Task: estimate the HSE06 on r2SCAN geometries result for an O atom (bonded to 2 Ga and 1 Zn; 3.99 Å from the defect) at an O vacancy (charge +2; the missing O was bonded to 2 In and 1 Zn; nearest metals Zn at 2.4 Å, Zn at 2.8 Å, In at 2.9 Å, Ga at 3.9 Å and Zn at 4.0 Å) in amorphous InGaZnO4 of low density (4.75 g/cm³) (remark: such values missed their lab check; a learned potential made the glass; includes a lasting rearrangement of the glass; the sign means little, as η is near 1).
Answer: NQCC C_Q for ¹⁷O 3.88 MHz